Q: What does DFT-PBEsol give for the (010) surface of CaScCuSe3 in P21/m (7.7 Å film)?
A: The IP is 5.02 eV.